First-principles data

Q: What does GGA-PBEsol give for vacancy-ordered double perovskite Cs2SnBr6 (space group Fm-3m)?
A: The a is 10.81 Å.
Experimentally, it has a = 10.79 Å (J1_1 (K2PtCl6 type), diffraction).

Q: What does PBE+D3 give for the Al₅PAs₄(112̄0) surface (space group R3m) (film thickness 6.0 Å) (remark: doubtful: it includes the strain energy of another functional's geometry)?
A: The surface energy per unit area is 0.99 J/m².

Q: What does PBE+D3 give for a free-standing 2D crystal of alpha-SnO (layer count 1)?
A: The formation energy is -1.12 eV atom⁻¹.

Task: estimate the PET-MAD-S 1.6+D3(BJ) (machine-learned potential) result for HgZnSeTe (space group R3m).
Answer: formation energy -0.40 eV atom⁻¹